DFT results

Q: What does HSE06 give for F adatom on free-standing monolayer 2H-MoS2?
A: The charge state with the lowest formation energy at midgap E_F is 0.00 e, the most positive stable charge state is 1 e and the q_min (stable charge states) is -1 e.

Task: estimate the rev-vdW-DF2 result for a vacancy of S beside a vacancy of S in the same plane in free-standing monolayer 2H-WS2.
Answer: charge state with the lowest formation energy at midgap E_F 0.00 e

Q: What does HSE06 give for In adatom on free-standing monolayer 2H-WSe2?
A: The charge state with the lowest formation energy at midgap E_F is 1 e, the most positive stable charge state is 1 e and the q_min (stable charge states) is 0.00 e.